Formula & Space group & System & Method & Remark & Result \\
\hline
gaseous TeH(hmds) & - & name: (bis(trimethylsilyl)amido)hydridotellurium & binary-encounter-Bethe (BEB) theory on Hartree-Fock orbitals with an ωB97M-V threshold & not checked against measurements & σ$_{ion}$ (total, electron impact, 10 eV) 0.689 Å²; σ$_{ion}$ (total, electron impact, 12 eV) 1.72 Å²; σ$_{ion}$ (total, electron impact, 15 eV) 4.56 Å²; σ$_{ion}$ (total, electron impact, 20 eV) 11.8 Å²; σ$_{ion}$ (total, electron impact, 30 eV) 21.7 Å²; σ$_{ion}$ (total, electron impact, 50 eV) 29.3 Å² \\
bare β-Mo$_2$N-type tetragonal W$_2$N(001) & - & ordered monolayer of the phosphonic acid C18H39O3P (R-PO(OH)2 → RPO3H* + ½ H2, R = octadecyl), Γ = 3.64 molecules nm⁻², 2/cell & optB88-vdW on rev-vdW-DF2 geometries & not checked against measurements; noisy by about 0.05 eV & work function of the surface without the monolayer 4.24 eV \\
β-gallium(III) oxide & - & substitutional Si on the Ga site complexed with substitutional Ca on the Ga site, net charge 0, at one Ga lattice position having 6 O atoms 1.94 to 2.07 Å away and another having 4 O atoms 1.84 to 1.87 Å away & r2SCAN meta-GGA & - & Bader effective charge of an individual O atom at a distance of 0.9 Å from the defect center -1.51 e; Bader effective charge of an individual O atom at a distance of 2.2 Å from the defect center -1.48 e; Bader effective charge of an individual O atom at a distance of 2.4 Å from the defect center -1.32 e; Bader effective charge of an individual O atom at a distance of 2.5 Å from the defect center -1.32 e; Bader effective charge of an individual Ga atom at a distance of 2.7 Å from the defect center 1.92 e; Bader effective charge of an individual O atom at a distance of 2.8 Å from the defect center -1.50 e \\
pristine Cu$_2$O(111) & - & O atom (bonded to C; one of 5 alike) of intact adsorbed Mo(CO)6, surface concentration Γ = 0.81 nm⁻² & PBEsol ΔSCF on r²SCAN+rVV10 geometries & its lab check passed, but had no case like this; another termination may be more stable; the surface is metastable, as it has a lower form; partly dissociated, with a bond stretched by over 18%; includes a rearrangement of the slab; a bond of the surface opens; less sure, as electrons probably drifted into a level that the hole pulls down & O 1s core-level binding energy (CLBE, from the surface's pre-adsorption vacuum level, aligned to one measured peak) 538.33 eV; O 1s binding energy shift relative to the substrate peak 2.32 eV \\
2H-tungsten diselenide & - & H interstitial complexed with substitutional O on the Se site, 2H polytype, at the measured lattice, charge 0, C3v symmetry, local vibrational mode: the 2nd highest of 4, a bend or wag of H across its bond to O, 2-fold degenerate & RPBE & - & harmonic mode frequency ω (72-site supercell, Brillouin zone sampled at one point) 728 cm⁻¹ \\
α-aluminum oxide & R$\bar{3}$c, #167 & substitutional Os on the Al site, charge +2, spin 3/2, about C3 symmetry, nucleus: O with 3 Al at 1.92 to 2.11 Å and 1 Os at 1.96 Å, 1.96 Å from the atom with the most spin, mean of 3 alike & r²SCAN on HSE06 geometries & the sign means little, as η is near 1 & electric quadrupole interaction constant eQV_zz/h of O-17 -3.25 MHz \\
HfO2 & Pca21 & La on Hf's site next to interstitial H, charge -1, spin 1/2, about C1 symmetry, nucleus: O with 2 Hf at 2.00 to 2.03 Å and 1 La at 2.40 Å, 2.47 Å from the atom with the most spin & DD-PBE0 on HSE06 geometries & this charge is never the stable one; the electron may be partly the host's own & ¹⁷O Fermi contact term -8.55 MHz; A$_{dip}$(¹⁷O) (A∥ = A$_{iso}$ + 2A_dip) -5.98 MHz; electric quadrupole interaction constant eQV_zz/h of O-17 0.97 MHz; Voronoi atomic spin population ρ 0.036 electrons \\
fluorinated anatase TiO$_2$(101) at an F density of 10.3 per nm² & - & ligand transfer F* + AlCl(CH3)2 → CH3* + AlFCl(CH3), which hands CH3 to a top Ti atom (originally bonded to 4 O and 2 F), 1.16 nm² slab cell & RPBE//r²SCAN+rVV10 & not checked against measurements & energy of reaction between the separated reactants and the separated products 0.20 eV; reaction energy before product desorption, relative to the separated reactants 0.74 eV; product desorption energy -0.55 eV \\